Computed values

compound; space group; method; largest lasting magnetic moment of any d shell in the paramagnetic regime [μ_B]; largest instantaneous d-electron local moment [μ_B]
gadolinium palladium oxide (GdPd₂O₄); I4₁/a; PBEsol+DMFT; 0.058; 1.034